DFT results

Formula	Symmetry	Case	Functional	Remark	Base-10 logarithm of the point-defect diffusivity (cm²/s) at 300 °C for migration within the basal plane
tetragonal moly disilicide	I4/mmm, No. 139	molybdenum–silicon divacancy	RPBE + transition-state theory with r²SCAN vibrations	the same calculation in r2SCAN missed its lab check on diffusion in compounds; a lower path may exist; uses lower magnetic states in which it wasn't relaxed; an unusually large prefactor, for which the harmonic approximation is untested	-31.7